Calculated properties

formula & space group & system & method & remark & IP [eV] \\
\hline
Hg2SeTe(0 1 0) surface & Pmn21, No. 31 & 9.0 Å slab & r2SCAN meta-GGA & - & 5.24 \\
Hf2Zr3Se10 & C2/m & sheet, 1 layer & N12-SX & - & 6.00 \\
Li6S2Se(1 0 1) surface & I4/mmm, No. 139 & 7.9 Å slab & DFT-LDA & - & 5.23 \\
Bi2SSe2(0 0 1) surface & Pnma, No. 62 & 11.2 Å slab & r2SCAN meta-GGA & - & 5.71 \\
Ga4NPAs2(1 0 0) surface & I-42m, No. 121 & 5.3 Å slab & HSE06 hybrid DFT & - & 5.15 \\
Ca3TaN3(0 0 1) surface & Cmcm, No. 63 & 12.7 Å slab & HSE06 hybrid DFT & - & 3.32 \\
Al6P5Sb & C2 & (100) surface, 5.9 Å film & HSE06 hybrid DFT & - & 5.66 \\
Rb2HOBr(1 0 0) surface & P21/m, No. 11 & 13.1 Å slab & HSE06 hybrid DFT & - & 5.27 \\
Ra2TeF2(1 0 0) surface & I4/mmm, No. 139 & 8.9 Å slab & HSE06 hybrid DFT & - & 2.72 \\
Bi2OSF2(1 1 0) surface & Pmc21, No. 26 & 3.4 Å slab & DFT (PBEsol) & - & 6.11 \\
BeHgZnTe3 & Imm2 & (010) surface, 4.3 Å film & sX-LDA & - & 5.55 \\
CaMgCu2P2(11-20) surface & P-3m1, No. 164 & 3.9 Å slab & r2SCAN+D4 & - & 4.01 \\
sanguite (potassium trichloridocuprate(II)) & - & (0 1 0) slab, 13.7 Å slab & HSE06 hybrid DFT & not the ground state & 6.86 \\
Sc2InAl2N5(0 1 0) surface & Imm2, No. 44 & 8.8 Å slab & r2SCAN meta-GGA & - & 4.26 \\
imiterite (Ag2HgS2) & - & (0 1 0) slab, 15.7 Å slab & HSE12s & - & 6.10 \\
Cd2Zn2S3Se(11-20) surface & R3m, No. 160 & 10.0 Å slab & r2SCAN+D4 & - & 6.10 \\